DFT results

Formula, Space group, Case, expt., Functional, Calculated band gap [eV]
NiCl2, -, 2D slab, -, HSE06 hybrid DFT, 4.1
zinc-blende GaSb, F-43m, +1.6% biaxial strain in the (110) plane, "unstrained GaSb (zinc-blende, F-43m): band gap 0.68 eV (direct)", DFT-LDA, 0.0
NaNbO3, No. 160, -, NaNbO3 (Pbcm): band gap 3.4 eV (photoconductivity), GW (G0W0 from PBE), 4.0
MgInAlO4, No. 74, -, -, HSE06@PBE, 4.1
SnO2, No. 154, -, SnO2 (P42/mnm): band gap 3.5 eV (approximate), revPBE+D3(BJ), 1.9
Ge3Si, R3m, +2.4% biaxial strain in the (11-20) plane, -, DFT (PBEsol), 0.0
In2SiGeO7, Cm, -0.8% uniaxial strain along [001], -, GLLB-SC, 4.9
GaS, No. 186, -, GaS (P63/mmc): band gap 2.4 eV (approximate), HSE06@PBE, 2.2